Calculated properties

With r2SCAN+rVV10, we obtain for monoclinic O3S3Sn4 (space group Cm, monoclinic) (remark: doubtful: the cell and its end members may not have kept one structure) a formation energy referenced to the C2/m phases of Sn2O3 and Sn2S3 of 89.13 meV/atom.